{"formula": "orthorhombic Pd2In", "sg": "Pnma", "xc": "PBEsol + Boltzmann transport", "remark": "the same calculation in r2SCAN missed its lab check", "phonon-limited electrical resistivity along a at 673 K [μΩ·cm]": 56.5, "ρ_b(673 K), phonon-limited [μΩ·cm]": 23.6, "ρ_c(673 K), phonon-limited [μΩ·cm]": 16.5, "orientationally averaged phonon-limited resistivity at 673 K [μΩ·cm]": 24.9}
{"formula": "orthorhombic Pd3Be", "sg": "Cmcm", "xc": "RPBE + Boltzmann transport", "remark": "the same calculation in r2SCAN missed its lab check", "phonon-limited electrical resistivity along a at 673 K [μΩ·cm]": 10.2, "ρ_b(673 K), phonon-limited [μΩ·cm]": 15.2, "ρ_c(673 K), phonon-limited [μΩ·cm]": 20.9, "orientationally averaged phonon-limited resistivity at 673 K [μΩ·cm]": 14.2}